Computed values

We ran r2SCAN meta-GGA on KNaSr2Ti2Ta2N8 (P4/nmm, tetragonal) and found that its magnetic moment per atom is 0.0 μ_B/atom.

When MgCo4Si2 (P4_2/mnm, tetragonal) is calculated with r2SCAN meta-GGA, the magnetic moment per atom is 0.8 μ_B/atom.

When Ti5V7O28 (R3, rhombohedral) is calculated with r2SCAN+U (remark: the magnetic order is undecided), the magnetic moment per atom is 0.0 μ_B/atom.

When Ba2Pa2O7 (Fd-3m, cubic) is calculated with r2SCAN meta-GGA, the magnetic moment per atom is 0.0 μ_B/atom.

When Ba2ScTeO6 (Fm-3m, cubic) is calculated with r2SCAN meta-GGA (remark: the magnetic order is undecided), the magnetic moment per atom is 0.0 μ_B/atom.

We ran r2SCAN meta-GGA on BaReO3 (Pm-3m, cubic) and found that its magnetic moment per atom is 0.0 μ_B/atom.

When ScSbSe3 (Fdd2) is calculated with r2SCAN+rVV10, the magnetic moment per atom is 0.0 μ_B/atom.

When BaTmCuS3 (Cmcm) is calculated with r2SCAN meta-GGA (remark: 4f moments left out), the magnetic moment per atom is 0.0 μ_B/atom.

We ran HSE06 hybrid DFT on NiGeTeO6 (P312, trigonal) and found that its magnetic moment per atom is 0.0 μ_B/atom.

We ran r2SCAN meta-GGA on HfV2O7 (Pa-3) and found that its magnetic moment per atom is 0.0 μ_B/atom.

We ran r2SCAN meta-GGA on LaAgPoO (P4/nmm, tetragonal) and found that its magnetic moment per atom is 0.0 μ_B/atom.

When Tl3InSn3O12 (P-1) is calculated with HSEsol, the magnetic moment per atom is 0.0 μ_B/atom.

We ran r2SCAN meta-GGA on Tl2ThTe3 (C2/m, monoclinic) and found that its magnetic moment per atom is 0.0 μ_B/atom.

When MgGaAlTe4 (I-4) is calculated with r2SCAN+rVV10, the magnetic moment per atom is 0.0 μ_B/atom.

When skutterudite Sn3Ir2S3 is calculated with r2SCAN meta-GGA, the magnetic moment per atom is 0.0 μ_B/atom.

When Sc7Ta2N7 (I4/mmm) is calculated with r2SCAN meta-GGA, the magnetic moment per atom is 0.0 μ_B/atom.

We ran r2SCAN meta-GGA on TlSi2O4 (R-3m, rhombohedral) and found that its magnetic moment per atom is 0.0 μ_B/atom.

When Ca2Ir2Sn (C2/c, monoclinic) is calculated with r2SCAN meta-GGA, the magnetic moment per atom is 0.0 μ_B/atom.

When Ni2PtGa (P4/mmm, tetragonal) is calculated with r2SCAN meta-GGA, the magnetic moment per atom is 0.2 μ_B/atom.

When Sr2V2AsO3 (P2/c) is calculated with r2SCAN meta-GGA (remark: the magnetic order is undecided), the magnetic moment per atom is 0.0 μ_B/atom.

We ran DFT (PBEsol) on CsCl-type CoGa and found that its magnetic moment per atom is 0.0 μ_B/atom.

We ran r2SCAN meta-GGA on Li3Y4AgSe2S6 (C2/m, monoclinic) and found that its magnetic moment per atom is 0.0 μ_B/atom.

When ScTaW2C4 (Pnnm, orthorhombic) is calculated with r2SCAN meta-GGA, the magnetic moment per atom is 0.0 μ_B/atom.

When BiInO3 (R3c, rhombohedral) is calculated with r2SCAN meta-GGA, the magnetic moment per atom is 0.0 μ_B/atom.